rhombohedral InB3As2Sb2 (space group No. 160) was studied in DFT-LDA, where its density of states within about 0.2 eV of the Fermi level equals 0.126 states/eV per atom.
Within DFT-LDA, hexagonal Hf3VN4 (space group No. 187) is found to have a density of states within about 0.2 eV of the Fermi level of 0.496 states/eV per atom.
RuB (space group P63/mmc) was studied in r2SCAN+rVV10, where its density of states within about 0.2 eV of the Fermi level equals 0.730 states/eV per atom and its mean Fermi velocity equals 4.069 10⁵ m/s.
Within DFT (PBEsol), cubic AuZn3 (space group No. 221) is found to have a density of states within about 0.2 eV of the Fermi level of 0.242 states/eV per atom, a mean Fermi velocity of 13.32 10⁵ m/s, a shear modulus (Hill average) of 25.33 GPa, a Young's modulus (Hill average) of 70.94 GPa, an elastic constant C11 of 151.2 GPa and an elastic constant C12 of 102.3 GPa.
hexagonal ScTi2B6 (space group No. 191) was studied in r2SCAN meta-GGA, where its density of states within about 0.2 eV of the Fermi level equals 0.181 states/eV per atom.
Ti2Ru3PtAl2 (space group I-4m2) was studied in DFT (PBEsol), where its density of states within about 0.2 eV of the Fermi level equals 0.080 states/eV per atom, its shear modulus (Hill average) equals 124.3 GPa, its Young's modulus (Hill average) equals 315.9 GPa, its elastic constant C11 equals 386.9 GPa, its elastic constant C12 equals 151.6 GPa and its elastic constant C13 equals 148.9 GPa.
Within HSE06 hybrid DFT, rhombohedral GeSi8C (space group No. 160) is found to have a density of states within about 0.2 eV of the Fermi level of 0.020 states/eV per atom.
Within AM05+U, tetragonal V2CO (space group No. 141) is found to have a density of states within about 0.2 eV of the Fermi level of 0.842 states/eV per atom.
trigonal Ta4W2Ti3 (space group No. 164) (lattice fixed to that of Ta4W2Mo3) was studied in r2SCAN+SOC, where its density of states within about 0.2 eV of the Fermi level equals 1.354 states/eV per atom.
Within rev-vdW-DF2, tetragonal YSi2 (+1% (001) biaxial strain) is found to have a density of states within about 0.2 eV of the Fermi level of 0.419 states/eV per atom, an energy relative to the unstrained cell of 0.898 meV/atom and a mean in-plane stress, positive in tension of 0.625 GPa.
Within HISS, ZrPdIn (space group Cmcm) is found to have a density of states within about 0.2 eV of the Fermi level of 0.457 states/eV per atom.
Within r2SCAN meta-GGA, Ta5As2P3 (space group P-6m2) is found to have a density of states within about 0.2 eV of the Fermi level of 0.138 states/eV per atom.